Compound & Symmetry & System & Theory & Result \\
\hline
cubic CoNiCuGa & F-43m & - & DFT (PBEsol) & magnetic moment 0.26 μB per atom \\
HfSO4 & - & ultrathin sheet & PW91 & electron affinity 4.75 eV \\